Computed values

| compound | space group | system | method | remark | result | measured |
|---|---|---|---|---|---|---|
| ordered Ta0.5Nb0.5S2 | - | ultrathin sheet | r2SCAN | - | cell length a 3.345 Å; mean NN distance 2.466 Å; thickness excluding van der Waals radii 3.145 Å; Ta–neighbour distance averaged over the 6 closest atoms 2.472 Å; Nb–neighbour distance averaged over the 6 closest atoms 2.482 Å | - |
| Ga1 S1 | P-6m2 | - | r2SCAN+rVV10 | - | electron effective mass 0.49 m0 | - |
| O6 Ru1 Sr2 Ti1 | P4/mmm | - | BLYP | - | density of states within about 0.4 eV of the Fermi energy 0.380 states/eV per atom | - |
| S3 Ta1 Te1 W1 | P3m1 | vanadium replacing tantalum, substitution level 1/4 | r2SCAN+D3(BJ) | - | cell length a 3.320 Å; unit-cell parameter c 12.59 Å; ⟨d⟩ from the doped site to its 6 NNs 2.394 Å; relative change in mean atomic volume -1.327 % | - |
| (010) Fe1 Sb2 surface | Pnnm | t_film = 9.6 Å | PBEsol | doubtful | surface energy σ 1.28 J/m^2 | - |
| In3 P2 Sb1 | P2 | neutral phosphorus vacancy defect (VP) (site 2 of 3), relative to the pure elements, supercell of 24 atoms | r2SCAN | - | formation energy 2.27 eV | - |
| ordered Sn0.125Si0.375Ge0.5 | P3m1 | neutral germanium vacancy defect (VGe) (site 4 of 4), 32-atom host supercell | PBE | - | density of states within about 0.4 eV of the Fermi energy 0.197 states/eV per atom | - |
| ice VIII (H2O) | I4_1/amd | nitrogen replacing oxygen (NO), 6.25% N doping | PBE+D3(BJ) | - | cell length a 4.708 Å; unit-cell parameter c 6.696 Å; ⟨d⟩ from the doped site to its 2 NNs 1.041 Å; relative change in mean atomic volume -0.712 % | - |
| Ga6P3SbAs2 | Pm | - | GFN1-xTB (tight binding) | - | volume per atom 23.9 A^3/atom | - |
| CuPt-ordered InGaAs2 | R3m | (11-20) surface, 6.3 Å film | PBE | - | theoretical minimum vertical band gap 0.742 eV | bulk Ga0.5In0.5As (alloy, F-43m): band gap 0.75 eV |
| ZrGe | Fm-3m | (001) surface, 21.6 Å film | PBE | doubtful: it includes the strain energy of another functional's geometry | surface energy σ 0.85 J/m^2 | - |
| ordered In0.5Ga0.5Sb | Cm | - | PBEsol | - | density of states within about 0.2 eV of the Fermi energy 0.381 states/eV per atom | - |
| ordered AlAs0.75Sb0.25 | Pmm2 | - | PET-MAD-S 1.6 (machine-learned potential) | - | Debye characteristic temperature from elastic data 350.0 K | - |
| InAlPAs | P3m1 | Ga substituting for Al (site 1 of 3), 1 in 9 | r2SCAN | - | cell length a 4.079 Å; unit-cell parameter c 20.19 Å; ⟨d⟩ from the doped site to its 4 NNs 2.463 Å; relative change in mean atomic volume -0.097 % | - |
| (10-10) ordered Ta0.5Nb0.5C surface | R-3m | t_film = 4.5 Å | r2SCAN | - | work function Φ 4.44 eV | - |
| (11-20) C3 Si5 surface | R3m | t_film = 4.8 Å | PBE | - | mean NN distance 1.812 Å; film thickness measured between the outermost atomic centers 4.553 Å; shortest interatomic distance 1.370 Å | - |
| β-Ga2O3 | C2/m | (100) surface, 11.9 Å film | PBEsol | - | mean NN distance 1.865 Å; film thickness measured between the outermost atomic centers 10.04 Å; shortest interatomic distance 1.829 Å | - |
| Hg1 In2 | - | (100) surface slab, thickness of about 9 Å, with substitution of the outermost Hg by Au | LDA | doubtful | density of states within about 0.2 eV of the Fermi energy 0.486 states/eV per atom | - |
| ordered Mg0.5Hg1.5SO | P3m1 | - | PW91 | doubtful: it includes the strain energy of another functional's geometry | E_mix (ref. MgHg3O4 and MgHg3S4, both P3m1) 74.95 meV atom⁻¹ | - |
| ordered Ge0.5Si0.5O2 | P2_1 | - | HSE06@PBE | - | theoretical minimum vertical band gap 6.184 eV | - |
| ordered AlP0.5As0.5 | R3m | - | AM05 | - | electron effective mass 0.32 m0 | - |
| TaW | Cmmm | (010) surface, 6.9 Å film | PBE | - | work function Φ 4.81 eV | - |
| ordered GaTe0.25Se0.125S0.625 | P3m1 | - | PBE+D3(BJ) | - | density 4.568 g/cm^3; mean NN distance 2.429 Å; cell length a 3.747 Å; unit-cell parameter c 31.46 Å; Se–neighbour distance averaged over the 3 closest atoms 2.465 Å; S–neighbour distance averaged over the 3 closest atoms 2.390 Å | - |
| (001) Ge2 La1 Ti1 surface | Cmcm | t_film = 8.3 Å | PBE | doubtful: it includes the strain energy of another functional's geometry | surface energy σ 1.23 J/m^2 | - |